DFT results

At the LAK on r2SCAN geometries level, an In atom (bonded to 6 O at 2.07 to 2.35 Å) in amorphous InGaZnO4 (cooled at 270 K/ps) (defect-free, quenched sample 6) (remark: such values missed their lab check, which had only other elements; a learned potential made the glass) shows a quadrupole coupling C_Q of ¹¹⁵In of 272 MHz.